In₂GaPAs₂ (space group P4̄m2, No. 115), biaxial ε_∥ = +1%, (001) plane; DFT (PBEsol); energy relative to the unstrained cell: 1.328 meV/atom; mean in-plane stress, positive in tension: 0.859 GPa
scandium aluminum nitride (ScAlN₂) (space group R3m, No. 160), biaxial ε_∥ = +0.75%, (101̄0) plane; PET-OMat-S (machine-learned potential); energy relative to the unstrained cell: 1.407 meV/atom; mean in-plane stress, positive in tension: 2.291 GPa
BaTiO3 (space group Amm2), -2.4% biaxial strain in the (001) plane; DFT (PBEsol); energy relative to the unstrained cell: 17.91 meV/atom; mean in-plane stress, positive in tension: -9.523 GPa
SnPt₃S₂Se₆, nanosheet, uniaxial Δa/a_0 = +1.6%, with a the shortest lattice vector; GFN1-xTB (tight binding); energy relative to the unstrained cell: 1.582 meV/atom; uniaxial stress, positive in tension: 0.824 N/m